ωB97M-V/SMD//B3LYP-D4 predicts that the 3rd TS of In-P scission in InP wet etching (etchant HF, water solvent, cluster model In(OH)2(H2O)-PH2) (1 further explicit water, etchant at 1 mol/L, a path on which the metal first binds the new group; at this point: In-P breaks) has an In–P(leaving group) Wiberg bond index of 0.12, an IAO atomic charge at the In centre of 1.59 e and an IAO charge q(P) of the leaving atom of 0.08 e.

ωB97M-V/SMD//B3LYP-D4 gives the fourth intermediate in the aqueous oxidation of the In-P bond of In(OH)2(H2O)-PH2 (a cluster model of InP) by H2O2 (3 further explicit waters, etchant at 1 mol/L, multistep oxidation; at this point: with the bond whole and a new group other than water on the metal after the oxidant has split) an In–P(leaving group) Wiberg bond index of 0.58 and an IAO charge q(P) of the leaving atom of 0.77 e.